{"compound": "diamond cubic silicon", "system": "nearest-neighbor Li_i–Au_Si pair, charge -1, spin 1/2, about C1 symmetry, nucleus: Au with 4 Si at 2.35 to 2.44 Å and 1 Li at 2.44 Å, part of the defect, 2.44 Å from the atom with the most spin", "method": "DD-PBE0 on HSE06 geometries", "remark": "transition-metal guests' couplings missed their lab check; the orbital term is left out, and may be large", "¹⁹⁷Au isotropic hyperfine coupling constant [MHz]": -13.7, "¹⁹⁷Au hyperfine anisotropy parameter (A∥ − a_iso)/2 [MHz]": 16.6}